Mn<sub>7</sub>FeAl<sub>8</sub> in I4/mmm, small pair separation by PBEsol+DMFT → largest lasting moment of a d shell in the paramagnet 2.339 μB, largest instantaneous moment of a d shell 2.791 μB
Y<sub>3</sub>RhSi<sub>3</sub> in P-1, Pt-on-Rh substitution (Pt<sub>Rh</sub>), 1 out of 4 by r2SCAN+SOC (remark: doubtful: it includes the strain energy of another functional's geometry) → substitution energy -0.3 eV
LaAg<sub>4</sub>Zn<sub>8</sub> in C2/m, neutral Ag vacancy (V<sub>Ag</sub>) (site 1 of 2), 26-atom simulation cell by PBEsol → density of states within about 0.4 eV of the Fermi level 0.480 states/eV per atom
Sr<sub>2</sub>MgIr<sub>4</sub>Ge<sub>3</sub> in P-4m2, neutral Ir vacancy (V<sub>Ir</sub>) (site 1 of 3), vs. pure elements, 30 atoms/cell by HSE06 (remark: doubtful: it includes the strain energy of another functional's geometry) → defect formation energy 2.1 eV
BaOsBiO6 in P312, neutral O interstitial, 27-atom cell, from the pure elements by HSE06 (remark: doubtful: it includes the strain energy of another functional's geometry) → defect formation energy 0.5 eV
Heusler MnFe<sub>2</sub>Al in Fm-3m, Co-on-Mn substitution (Co<sub>Mn</sub>), 1 out of 8 by PBEsol (remark: not the ground state) → density of states within about 0.4 eV of the Fermi level 1.004 states/eV per atom, spin polarisation near the Fermi level 58.90 %, net spin moment of the cell 14.04 μB, largest spin moment on one atom 2.181 μB
La<sub>3</sub>IrNi<sub>2</sub>Sn<sub>3</sub> in P-62m by PBEsol → energy of formation -0.7 eV/atom
ordered Cs<sub>1.5</sub>K<sub>0.5</sub>In<sub>3</sub> in I-4m2 by HSE06 (remark: doubtful: it includes the strain energy of another functional's geometry) → energy of mixing from Cs2In3 and K2In3 in the I4/mmm structure -3.981 meV/atom
CaTi<sub>2</sub>Ir<sub>3</sub> in P4/mmm, (101) surface, t<sub>film</sub> = 8.7 Å by PBEsol → work function 3.7 eV
Hf<sub>4</sub>Nb<sub>2</sub>C<sub>3</sub>N<sub>3</sub> in P2/m, neutral Hf vacancy (V<sub>Hf</sub>) (site 1 of 2), 24-atom simulation cell by r2SCAN → density of states within about 0.4 eV of the Fermi level 0.261 states/eV per atom
BaPdAg2Ga4 in R-3m, (10-10) surface, 5.1 Å film by LDA (remark: doubtful) → density of states within about 0.2 eV of the Fermi level 0.443 states/eV per atom
B-V<sub>2</sub>O<sub>5</sub> in C2/c, Se-on-vanadium substitution (Se<sub>V</sub>), 1 out of 8 by WC → net spin moment of the cell 0.985 μB, largest spin moment on one atom 0.182 μB
Si<sub>5</sub>CGe<sub>4</sub> in I-4, neutral Si on the Ge site (Si<sub>Ge</sub>), vs. pure elements, 40 atoms/cell by r2SCAN → defect formation energy 0.0 eV
cubic perovskite CsCdCl<sub>3</sub>, neutral Cs vacancy (V<sub>Cs</sub>), 40-atom simulation cell by PBEsol → largest spin moment on one atom 0.032 μB
Sr3V2O8 in R-3m, Nb substituting for Sr (10-fold site), 1 in 6 by PBEsol (remark: doubtful) → substitution energy 5.8 eV
CoPdNi3 in R3m by r2SCAN → computed band gap 0.0 eV